[r2SCAN+D3(BJ)] ZrSe₃ [P2₁/m], Bi-on-Se substitution (site 2 of 3), 1 in every 24 substituted: lattice parameter along the a axis = 5.298 Å, cell parameter along the b axis = 3.738 Å, lattice parameter c = 9.624 Å, mean dopant–nearest-neighbour distance = 2.699 Å, relative change in volume per atom = -1.616 %
[r2SCAN] BaGd₂O₄ [Fd-3m], neutral interstitial Ba, 28 atoms/cell (remark: doubtful): total spin moment m_s of the cell = 56.56 μB, largest local spin magnetic moment μ_spin = 6.934 μB
[r2SCAN] Ge₄Sn₃Si₃C₆ [Cm]: D_calc = 5.446 g/cm3, mean nearest-neighbour distance = 1.901 Å, lattice parameter along the a axis = 9.954 Å, cell parameter along the b axis = 6.917 Å, lattice parameter c = 8.605 Å, conventional unit cell angle β = 124.3 °
[HSE06] ZnGeO₃ [Pnma]: calculated max. energy gap near E_F = 3.969 eV, calculated E_LUMO − E_HOMO = 3.969 eV
[GW (G0W0@r2SCAN)] TeSe₂ [C2], freestanding sheet, 3-layer: calculated smallest direct gap = 2.412 eV
[PBEsol] RuNi₄(0 0 1) surface [Immm], 18.6 Å thick: work function Φ = 4.4 eV
[PET-OMat-S (machine-learned potential)] InGa₃P₃Sb [P3m1]: stiffness matrix element C44 = 22.57 GPa, ν (Hill average) = 0.277, estimated Vickers hardness (empirical correlation) = 4.614 GPa, longitudinal sound speed in the polycrystalline material = 4.655 km s⁻¹, speed of sound (shear waves, polycrystal) = 2.584 km s⁻¹, Debye temperature from elastic constants = 295.3 K
[HSE06] NaSnF2Br [P21/m]: calculated smallest direct gap = 4.205 eV
[PET-OMAD-S (machine-learned potential)] Ge₈SiC [Imm2], neutral C vacancy defect, 50 atoms per supercell, pure elements as reference: E_f = -1.4 eV
[optB88-vdW] Ni2AuGa [P4/mmm], neutral Au-on-Ni antisite, 32-atom cell: average DOS within approximately ±0.4 eV of the Fermi level = 0.383 states/eV per atom
[SOGGA] Pb₄GeSe₅ [I4] (remark: doubtful: it includes the strain energy of another functional's geometry): ΔE_f = -0.4 eV per atom
[vdW-DF-cx] ScTiSi [P4/nmm], (001) surface, 7.2 Å film: surface energy = 1.3 J m-2